Calculated properties

The initial uptake of (2,4-dimethylpentadienyl)(ethylcyclopentadienyl)ruthenium after the inhibitor butylphosphonic acid (100 Pa; a layer with a one-molecule gap in each cell wherever it stays, which leaves SiOCH with none) on bare Ru(0001) versus methylated amorphous SiO2 (a model of SiOCH), with 2.8 Si-CH3 and 1.4 OH per nm² (precursor at 10 Pa) was studied in transition-state theory on r2SCAN+rVV10 (no better than guessing on published processes) (remark: this method missed its lab check on sticking probabilities; first steps on ideal surfaces, not a film's selectivity; one patch of a glass that a learned potential made; the limits are for a further step that takes 1 s or no time; the slab may have a lower form; this approach missed its lab check on selectivity; uptake on Ru(0001) is rough; uptake on SiOCH may be too low), where its lower limit of log10 of the uptake rate on Ru(0001) over that on SiOCH (150 °C) equals -23.6 and its upper limit of log10 of the uptake rate on Ru(0001) over that on SiOCH (150 °C) equals -22.1.